When PuLu₂O₆ (space group Immm) is calculated with r2SCAN+U, the nearest neighbours (Pu–O) is 2.14 Å and the nearest neighbours (Lu–O) is 2.25 Å.
When FeY₂Si₄ (space group Amm2) is calculated with DFT-r2SCAN, the nearest neighbours (Fe–Si) is 2.22 Å, the nearest neighbours (Si–Si) is 2.46 Å and the nearest neighbours (Y–Si) is 2.94 Å.